Computed values

Compound & Case & Theory & Remark & Log10 of the permeability in mol/(m s Pa) (that cell's, dilute gas, 25 °C) \\
\hline
non-crystalline SiO2 of normal mass density from a bond-switching simulation & one NH3 molecule, passing through a ring of 7 Si and 7 O at one periodic cell's bottleneck, centred 2.33 Å from the nearest atom of the undisturbed structure, closest contact 1.99 Å between H of the gas and O of the glass & transition-state theory on r2SCAN+rVV10 & not checked against measurements; the glass is a bond-switching model; may hold only below about 10^1 Pa; uncertain by an order of magnitude or more; a real film may be far more permeable & -25.4 \\